Computed values

At the PBEsol level, SmOBr [No. 166] shows a magnetic moment of 1.7 μ_B/atom. According to r2SCAN-L, VCo [No. 129] has a magnetic moment of 0.5 μ_B/atom. According to HSE06, FeCoNi₆ [No. 63] (+1% (010) biaxial strain, out-of-plane dimension fixed) has a magnetic moment of 1.2 μ_B/atom. At the PBEsol+SOC level, Ag2CoAl3 [P3m1] shows a magnetic moment of 0.1 μ_B/atom. According to LDA, ZrCrP [No. 62] has a magnetic moment of 0.0 μ_B/atom. According to HSE06, MgRh2CoC [P4/mmm] has a magnetic moment of 0.4 μ_B/atom. At the LDA level, rhombohedral V₂O₃ (biaxial ε∥ = -1%, (112̄0) plane) shows a magnetic moment of 0.4 μ_B/atom. At the LAK level, NaLi₂MoO₄ [No. 113] shows a magnetic moment of 0.1 μ_B/atom.